Simulation summary

ωB97M-V/SMD//B3LYP-D4 with 12 explicit outer waters plus a DLPNO-CCSD(T) correction found without them predicts that the acid dissociation equilibrium [Ga(C₂H₇NO)(H₂O)₄]³⁺ ⇌ [Ga(C₂H₇NO)(OH)(H₂O)₃]²⁺ + H⁺ in water (ligand, in any protonation state: ethanolamine) (remark: the same calculation in ωB97M-V/SMD missed its lab check; the method's mean absolute error on like measurements is 1.9 log units) has a −log Ka at 25 °C of 2.5.

ωB97M-V/SMD//B3LYP-D4 with no outer waters and a literature proton hydration energy gives the dissociation step [NbO(OH)₂(H₂O)₃]⁺ = [NbO(OH)₃(H₂O)₂] + H⁺ (aqueous) (remark: this method missed its lab check; the method's mean absolute error on like measurements is 4.1 log units) a −log Ka at 25 °C of -1.3 and a standard-state reaction Gibbs free energy (25 °C) of -7.7 kJ/mol.

PBE0-D3(BJ)/SMD//B3LYP-D4 with no outer waters and a literature proton hydration energy gives the aqueous protolytic equilibrium [InCl(H₂O)₅]²⁺ ⇄ [InCl(OH)(H₂O)₄]⁺ + H⁺ (remark: the same calculation in ωB97M-V/SMD missed its lab check; the method's mean absolute error on like measurements is 4.1 log units) a −log Ka at 25 °C of 2.8.

r²SCAN-D4/SMD//B3LYP-D4 with no outer waters and a literature proton hydration energy gives the acid dissociation equilibrium [Y(H₂O)₈]³⁺ ⇌ [Y(OH)(H₂O)₇]²⁺ + H⁺ in water (remark: the same calculation in ωB97M-V/SMD missed its lab check; the method's mean absolute error on like measurements is 4.0 log units) a −log Ka at 25 °C of 7.7.

PBE0-D3(BJ)/SMD//B3LYP-D4 with 12 explicit outer waters predicts that the loss of H⁺ and 2 H₂O from [VO(C₂H₅NO₂)(OH)₂(H₂O)₂]⁺ in water to give [VO₂(C₂H₄NO₂)(H₂O)] (ligand, in any protonation state: glycinate) (remark: the same calculation in ωB97M-V/SMD missed its lab check; the method's mean absolute error on like measurements is 2.2 log units) has a −log Ka at 25 °C of -3.1.

r²SCAN-D4/SMD//B3LYP-D4 with 12 explicit outer waters gives the aqueous equilibrium C5H10NO2⁺ ⇌ C5H9NO2 + H⁺ (ligand, in any protonation state: L-prolinate) (remark: the method's mean absolute error on like measurements is 2.0 log units) a −log Ka at 25 °C of -0.9.

r²SCAN-D4/SMD//B3LYP-D4 with no outer waters and a literature proton hydration energy predicts that the loss of H⁺ from [Zn(OH)₃(H₂O)]⁻ to give [Zn(OH)₄]²⁻ in aqueous solution (remark: the same calculation in ωB97M-V/SMD missed its lab check; the method's mean absolute error on like measurements is 4.0 log units) has a −log Ka at 25 °C of 16.6.

ωB97M-V/C-PCM//B3LYP-D4 with no outer waters and a literature proton hydration energy predicts that the aqueous equilibrium C4H15N3²⁺ ⇌ C4H14N3⁺ + H⁺ (ligand, in any protonation state: diethylenetriamine) (remark: the same calculation in ωB97M-V/SMD missed its lab check) has a −log Ka at 25 °C of 3.9.

ωB97M-V/C-PCM//B3LYP-D4 with no outer waters and a literature proton hydration energy predicts that the aqueous acid–base equilibrium [Fe(C₆H₅O₇)(H₂O)₃] ⇌ H⁺ + [Fe(C₆H₅O₇)(OH)(H₂O)₂]⁻ (ligand, in any protonation state: citrate) (remark: the same calculation in ωB97M-V/SMD missed its lab check) has a −log Ka at 25 °C of 1.1.

r²SCAN-D4/SMD//B3LYP-D4 with 12 explicit outer waters gives the acid dissociation equilibrium [Co(NH₃)(H₂O)₅]³⁺ ⇌ [Co(NH₃)(OH)(H₂O)₄]²⁺ + H⁺ in water (remark: the same calculation in ωB97M-V/SMD missed its lab check; the method's mean absolute error on like measurements is 2.6 log units) a −log Ka at 25 °C of 1.5.

ωB97M-V/SMD//B3LYP-D4 with 12 explicit outer waters predicts that the dissociation step [MnCl(H₂O)₅]⁺ = [MnCl(OH)(H₂O)₄] + H⁺ (aqueous) (remark: this method missed its lab check; the method's mean absolute error on like measurements is 1.6 log units) has a −log Ka at 25 °C of 9.4 and a standard-state reaction Gibbs free energy (25 °C) of 53.7 kJ/mol.

ωB97M-V/SMD//B3LYP-D4 with no outer waters and a literature proton hydration energy gives [Ga(C₄H₅O₆)(H₂O)₅]²⁺ = [Ga(C₄H₄O₆)(H₂O)₄]⁺ + H₂O + H⁺ (aqueous) (ligand, in any protonation state: L-tartrate) (remark: this method missed its lab check; the method's mean absolute error on like measurements is 4.1 log units) a −log Ka at 25 °C of -6.9 and a standard-state reaction Gibbs free energy (25 °C) of -39.6 kJ/mol.

LC-ωPBE-D3(BJ)/SMD//B3LYP-D4 with no outer waters and a literature proton hydration energy predicts that the aqueous acid–base equilibrium [W(OH)₄(H₂O)₂] ⇌ H⁺ + [W(OH)₅(H₂O)]⁻ (remark: the same calculation in ωB97M-V/SMD missed its lab check; the method's mean absolute error on like measurements is 4.1 log units) has a −log Ka at 25 °C of 10.9.

r²SCAN-D4/SMD//B3LYP-D4 with no outer waters and a literature proton hydration energy predicts that the aqueous acid–base equilibrium [Zr(HPO₄)(OH)₂(H₂O)₃] ⇌ H⁺ + [Zr(HPO₄)(OH)₃(H₂O)₂]⁻ (ligand, in any protonation state: phosphate) (remark: the same calculation in ωB97M-V/SMD missed its lab check; the method's mean absolute error on like measurements is 4.0 log units) has a −log Ka at 25 °C of 2.9.

r²SCAN-D4/SMD//B3LYP-D4 with no outer waters and a literature proton hydration energy gives the loss of H⁺ from CH₃N₅ to give CH₂N₅⁻ in water (ligand, in any protonation state: 5-aminotetrazolate) (remark: the same calculation in ωB97M-V/SMD missed its lab check; the method's mean absolute error on like measurements is 3.4 log units) a −log Ka at 25 °C of 9.7.

PBE0-D3(BJ)/SMD//B3LYP-D4 with 12 explicit outer waters predicts that the loss of H⁺ from [CoF₃(H₂O)₃]⁻ to give [CoF₃(OH)(H₂O)₂]²⁻ in aqueous solution (remark: the same calculation in ωB97M-V/SMD missed its lab check; the method's mean absolute error on like measurements is 2.2 log units) has a −log Ka at 25 °C of 14.6.

r²SCAN-D4/SMD//B3LYP-D4 with 12 explicit outer waters gives the aqueous acid–base equilibrium [Zr(C₂H₃O₂)(OH)₃(H₂O)₂] ⇌ H⁺ + [Zr(C₂H₃O₂)(OH)₄(H₂O)]⁻ (ligand, in any protonation state: acetate) (remark: the same calculation in ωB97M-V/SMD missed its lab check; the method's mean absolute error on like measurements is 2.6 log units) a −log Ka at 25 °C of 5.9.

ωB97M-V/SMD//B3LYP-D4 with 12 explicit outer waters plus a DLPNO-CCSD(T) correction found without them predicts that the acid dissociation C₆H₈N₃O₂⁻ ⇌ C₆H₇N₃O₂²⁻ + H⁺ in aqueous solution (ligand, in any protonation state: L-histidinate) (remark: the method's mean absolute error on like measurements is 1.0 log units) has a −log Ka at 25 °C of 14.2.

ωB97M-V/C-PCM//B3LYP-D4 with no outer waters and a literature proton hydration energy gives the aqueous acid–base equilibrium [TiO(HPO₄)(H₂O)₄] ⇌ H⁺ + [Ti(HPO₄)(OH)₃(H₂O)₂]⁻ (ligand, in any protonation state: phosphate) (remark: the same calculation in ωB97M-V/SMD missed its lab check) a −log Ka at 25 °C of -4.1.

r²SCAN-D4/SMD//B3LYP-D4 with 12 explicit outer waters predicts that the aqueous protolytic equilibrium [Bi(OH)(H₂O)₅]²⁺ ⇄ [Bi(OH)₂(H₂O)₄]⁺ + H⁺ (remark: the same calculation in ωB97M-V/SMD missed its lab check; the method's mean absolute error on like measurements is 2.6 log units) has a −log Ka at 25 °C of 0.7.

r²SCAN-D4/SMD//B3LYP-D4 with 12 explicit outer waters predicts that the aqueous equilibrium [NbO(O2)2(H2O)2]⁻ ⇌ [NbO(O2)2(OH)]²⁻ + H2O + H⁺ (ligand, in any protonation state: peroxide) (remark: the same calculation in ωB97M-V/SMD missed its lab check; the method's mean absolute error on like measurements is 2.6 log units) has a −log Ka at 25 °C of 3.7.

PBE0-D3(BJ)/SMD//B3LYP-D4 with no outer waters and a literature proton hydration energy predicts that the loss of H⁺ from [MoO₂F₃(H₂O)]⁻ to give [MoO₂F₃(OH)]²⁻ in aqueous solution (remark: the same calculation in ωB97M-V/SMD missed its lab check; the method's mean absolute error on like measurements is 4.1 log units) has a −log Ka at 25 °C of 11.8.

LC-ωPBE-D3(BJ)/SMD//B3LYP-D4 with no outer waters and a literature proton hydration energy gives [VO₂F₂]⁻ + H₂O = [VO₂F₂(OH)]²⁻ + H⁺ (aqueous) (remark: the same calculation in ωB97M-V/SMD missed its lab check; the method's mean absolute error on like measurements is 4.1 log units) a −log Ka at 25 °C of 19.0.

ωB97M-V/C-PCM//B3LYP-D4 with no outer waters and a literature proton hydration energy gives the dissociation step [Al(OH)₂(H₂O)₃]⁺ = [Al(OH)₃(H₂O)₂] + H⁺ (aqueous) (remark: the same calculation in ωB97M-V/SMD missed its lab check) a −log Ka at 25 °C of -1.6.

r²SCAN-D4/SMD//B3LYP-D4 with 12 explicit outer waters gives the loss of H⁺ from [TeO(HO₂)(OH)₄]⁻ to give [TeO₂(HO₂)(OH)₃]²⁻ in aqueous solution (ligand, in any protonation state: peroxide) (remark: the same calculation in ωB97M-V/SMD missed its lab check; the method's mean absolute error on like measurements is 2.6 log units) a −log Ka at 25 °C of 8.5.

ωB97M-V/C-PCM//B3LYP-D4 with no outer waters and a literature proton hydration energy gives the loss of H⁺ from HNCS to give NCS⁻ in water (ligand, in any protonation state: thiocyanate) (remark: the same calculation in ωB97M-V/SMD missed its lab check) a −log Ka at 25 °C of -2.6.

ωB97M-V/SMD//B3LYP-D4 with no outer waters and a literature proton hydration energy gives the aqueous protolytic equilibrium [Ru(C₆H₅O₂)(H₂O)₄]²⁺ ⇄ [Ru(C₆H₄O₂)(H₂O)₄]⁺ + H⁺ (ligand, in any protonation state: catecholate) (remark: this method missed its lab check; the method's mean absolute error on like measurements is 4.1 log units) a −log Ka at 25 °C of -4.0 and a standard-state reaction Gibbs free energy (25 °C) of -22.7 kJ/mol.

PBE0-D3(BJ)/SMD//B3LYP-D4 with 12 explicit outer waters predicts that the aqueous equilibrium [Co(C2H7NO)(H2O)4]²⁺ ⇌ [Co(C2H7NO)(OH)(H2O)3]⁺ + H⁺ (ligand, in any protonation state: ethanolamine) (remark: the same calculation in ωB97M-V/SMD missed its lab check; the method's mean absolute error on like measurements is 2.2 log units) has a −log Ka at 25 °C of 6.0.

ωB97M-V/SMD//B3LYP-D4 with no outer waters and a literature proton hydration energy gives the loss of H⁺ and 3 H₂O from [Bi(OH)₂(H₂O)₄]⁺ in water to give [Bi(OH)₃] (remark: this method missed its lab check; the method's mean absolute error on like measurements is 4.1 log units) a −log Ka at 25 °C of -2.0 and a standard-state reaction Gibbs free energy (25 °C) of -11.2 kJ/mol.

ωB97M-V/SMD//B3LYP-D4 with no outer waters and a literature proton hydration energy predicts that the aqueous-phase conversion of [YCl₂(H₂O)₆]⁺ to [YCl₂(OH)(H₂O)₄] with release of H₂O and H⁺ (remark: this method missed its lab check; the method's mean absolute error on like measurements is 4.1 log units) has a −log Ka at 25 °C of 8.0 and a standard-state reaction Gibbs free energy (25 °C) of 45.6 kJ/mol.

ωB97M-V/SMD//B3LYP-D4 with no outer waters and a literature proton hydration energy predicts that the loss of H⁺ from H₂S to give HS⁻ in water (ligand, in any protonation state: sulfide) (remark: this method missed its lab check; the method's mean absolute error on like measurements is 3.0 log units) has a −log Ka at 25 °C of 12.6 and a standard-state reaction Gibbs free energy (25 °C) of 71.7 kJ/mol.

PBE0-D3(BJ)/SMD//B3LYP-D4 with 12 explicit outer waters predicts that the aqueous acid–base equilibrium [Co(C₂H₆O₇P₂)(H₂O)₄] ⇌ H⁺ + [Co(C₂H₅O₇P₂)(H₂O)₄]⁻ (ligand, in any protonation state: 1-hydroxyethane-1,1-diphosphonate) (remark: the same calculation in ωB97M-V/SMD missed its lab check; the method's mean absolute error on like measurements is 2.2 log units) has a −log Ka at 25 °C of 3.7.